Simulation summary

Crystal, Space group, System, Theory, Remark, E_vac − EF [eV]
Sc₂Cu₂Sn (100), Cmmm, film thickness 8.3 Å, r²SCAN+SOC, -, 4.20
Ta8Au, I4/mmm, "(001) surface, 6.8 Å film", DFT-PBEsol, -, 4.15
FePtPdNi, R3m, "(11-20) surface, 6.7 Å film", DFT-HSE06, -, 4.38
Hf₂NbAl (010), Cmcm, film thickness 9.9 Å, DFT-PBEsol, -, 3.89
Pd4Au3Sn2, C2/m, "(010) surface, 8.3 Å film", HISS, -, 4.72
Ta₂Al₃ (100), Fdd2, film thickness 4.6 Å, DFT-r2SCAN, -, 4.56
WNi2, Immm, "(110) surface, 6.4 Å film", WC, -, 4.88
VO (100), P4/nmm, film thickness 9.8 Å, r²SCAN-L, -, 3.21
LaNiSiN, P4/nmm, "(100) surface, 7.6 Å film", DFT-r2SCAN, -, 2.85
Ti₂VSi₂ (100), P4/mbm, film thickness 6.4 Å, DFT-r2SCAN, doubtful, 4.06
Ni₄Au₂Sn₇, -, "film, in (001) orientation,, approximately 8 Å thick, indexed in the ordered unit cell, with Pb on the outermost Sn sites", DFT-HSE06, -, 4.52
MgZr₂Ir₃ (110), P4/mmm, film thickness 9.3 Å, DFT-r2SCAN, -, 4.33
Y₅PdTe₄ (110), I4/m, film thickness 13.4 Å, r²SCAN+SOC, -, 3.34
SrAu₂Al₂ (100), I4/mmm, film thickness 6.5 Å, r²SCAN+SOC, -, 3.57
Ba2Ag3Se2S2, I4/mmm, "(100) surface, 4.8 Å film", DFT-PBEsol, -, 3.81
Ca₅Mg (110), P4/mmm, film thickness 8.4 Å, rMS-RPBEl, -, 2.69
Y₃PS₂ (112̄0), P3̄m1, film thickness 7.8 Å, MS-PBEl, -, 2.73
VMo₄ (100), C2/m, film thickness 18.9 Å, DFT (LDA), -, 4.42
Ni2Al5, -, "(001) film, about 10 Å thick, with Ti for the outermost Al", DFT-r2SCAN, -, 3.87
Ti₅In, -, "film, in (010) orientation,, thickness ≈ 12 Å, Zr substituted for the outermost Ti", DFT-r2SCAN, -, 4.17
Pb₃S₂Se (010), C2/c, film thickness 6.3 Å, DFT-PBEsol, -, 4.34
Sc₃SiSe, -, "film, in (100) orientation,, approximately 15 Å thick, indexed in the ordered unit cell, with Ga on the outermost Sc sites", DFT-PBEsol, -, 4.56
Ru₂RhAl₃ (101̄0), P3̄m1, film thickness 7.3 Å, HSE12s, -, 4.45
RuFe2Al3, P4/mmm, "(110) surface, 4.1 Å film", HISS, "doubtful: the cells may be in different spin or electronic states, so their differences needn't come from the stated change", 4.56